Within r2SCAN+SOC, the (100) face of InSnBi (I4mm) (thickness t = 5.4 Å) (remark: doubtful: it includes the strain energy of another functional's geometry) is found to have a surface energy γ of 0.25 J/m^2.
The (100) face of Ta₇Mo (I4/mmm) (thickness t = 9.2 Å) was studied in r2SCAN+rVV10, where its surface energy γ equals 2.90 J/m^2.